compound & space group & method & result \\
\hline
Zr3WMo2N6 & P3m1, #156 & LAK & DOS within ~0.4 eV of EF 0.425 states/eV per atom \\
NaNb4O5F & P4/mmm, #123 & optB88-vdW & DOS within ~0.4 eV of EF 0.238 states/eV per atom \\
Cu3Au-type PtCu3 & - & EAM (force field) & bulk modulus 163 GPa \\
WMoN2 & P3m1 & SCAN & DOS within ~0.2 eV of EF 0.610 states/eV per atom \\